Computed values

| formula | space group | functional | calculated Eg^dir (G0W0+SOC) [eV] | calculated G0W0+SOC direct–fundamental gap difference [eV] |
|---|---|---|---|---|
| AgBiCr₄O₁₄ | I4 | G₀W₀@r2SCAN (with r2SCAN's spin-orbit coupling added) | 3.21 | 0.00 |
| lead monoxide (PbO) | Pcca | G₀W₀@r2SCAN (with r2SCAN's spin-orbit coupling added) | 2.88 | 0.26 |
| BeAl2GeN4 | Pc | G₀W₀@r2SCAN (with r2SCAN's spin-orbit coupling added) | 5.93 | 0.00 |
| langasite-type lanthanum gallogermanate | - | G₀W₀@r2SCAN (with r2SCAN's spin-orbit coupling added) | 5.85 | 0.01 |
| GaAl₂Se₃ | P6₃/mcm | G₀W₀@r2SCAN (with r2SCAN's spin-orbit coupling added) | 2.75 | 0.19 |
| Ac₃BiS₃ | P2₁3 | G₀W₀@r2SCAN (with r2SCAN's spin-orbit coupling added) | 1.66 | 0.00 |
| wurtzite-derived Zn₃WN₄ | - | G₀W₀@r2SCAN (with r2SCAN's spin-orbit coupling added) | 4.07 | 0.25 |
| Ag₂Hg₂SiSe₃S₂ | P1 | G₀W₀@r2SCAN (with r2SCAN's spin-orbit coupling added) | 1.32 | 0.04 |
| MgCdZn₂Se₄ | I4̄2m | G₀W₀@r2SCAN (with r2SCAN's spin-orbit coupling added) | 2.70 | 0.00 |
| BeSnAs₂ | Pna2₁ | G₀W₀@r2SCAN (with r2SCAN's spin-orbit coupling added) | 1.35 | 0.17 |
| GaSe₂ | P1̄ | G₀W₀@r2SCAN (with r2SCAN's spin-orbit coupling added) | 1.82 | 0.00 |
| Ga₅As₃S₃ | Pmm2 | G₀W₀@r2SCAN (with r2SCAN's spin-orbit coupling added) | 1.94 | 0.00 |
| HgCdZn₂Te₄ | I4̄ | G₀W₀@r2SCAN (with r2SCAN's spin-orbit coupling added) | 1.31 | 0.00 |
| Rb₂Li₄O₃ | I4/mmm | G₀W₀@r2SCAN (with r2SCAN's spin-orbit coupling added) | 3.99 | 0.00 |
| KSnCl3 | Pnma | G₀W₀@r2SCAN (with r2SCAN's spin-orbit coupling added) | 3.12 | 0.00 |
| Lu₃ZnPO₃F₂ | R3̄m | G₀W₀@r2SCAN (with r2SCAN's spin-orbit coupling added) | 2.29 | 0.00 |
| Al₅O₆(AsO₄) | P1 | G₀W₀@r2SCAN (with r2SCAN's spin-orbit coupling added) | 7.05 | 0.14 |
| Be₂AlSbTe₂ | Cc | G₀W₀@r2SCAN (with r2SCAN's spin-orbit coupling added) | 2.69 | 0.36 |
| cesium hexafluorobismuthate (CsBiF₆) | R3̄ | G₀W₀@r2SCAN (with r2SCAN's spin-orbit coupling added) | 7.69 | 0.17 |
| MgHgSn₂As₄ | I4̄ | G₀W₀@r2SCAN (with r2SCAN's spin-orbit coupling added) | 0.31 | 0.00 |
| Cs3NaSe | Pm-3m | G₀W₀@r2SCAN (with r2SCAN's spin-orbit coupling added) | 1.32 | 0.20 |
| CdSe2 | P-421m | G₀W₀@r2SCAN (with r2SCAN's spin-orbit coupling added) | 2.16 | 0.24 |
| Bi2In4S9 | P21/m | G₀W₀@r2SCAN (with r2SCAN's spin-orbit coupling added) | 2.34 | 0.05 |
| Rb2HgCd2Te4 | Ibam | G₀W₀@r2SCAN (with r2SCAN's spin-orbit coupling added) | 2.18 | 0.00 |